DFT results

ωB97X-D3(BJ) run on gaseous CH3Br⁺, doublet, cation of: bromomethane finished: Hirshfeld charge q(C) = 0.01 e, least positive hydrogen partial atomic charge (Hirshfeld) = 0.11 e, most positive Hirshfeld charge on a single H atom = 0.13 e, Hirshfeld charge q(Br) = 0.64 e, Hirshfeld spin density on C = 0.05, minimum Hirshfeld spin population on any H atom = 0.01
ωB97X-D3(BJ) run on gaseous CHI⁺, doublet, cation of: iodomethylene finished: Hirshfeld charge q(C) = 0.16 e, Hirshfeld charge q(H) = 0.16 e, Hirshfeld charge q(I) = 0.68 e, Hirshfeld spin density on C = 0.75, Hirshfeld spin density on H = 0.06, Hirshfeld spin density on I = 0.20
ωB97X-D3(BJ) run on gaseous CFClBrI⁻, doublet, anion of: bromochlorofluoroiodomethane finished: Hirshfeld charge q(C) = -0.05 e, Hirshfeld charge q(F) = -0.11 e, Hirshfeld charge q(Cl) = -0.13 e, Hirshfeld charge q(Br) = -0.16 e, Hirshfeld charge q(I) = -0.55 e, Hirshfeld spin density on C = 0.39
ωB97X-D3(BJ) run on gaseous CH2Br2, name: dibromomethane finished: Hirshfeld charge q(C) = -0.07 e, partial charge per H atom (Hirshfeld) = 0.07 e, partial charge per Br atom (Hirshfeld) = -0.03 e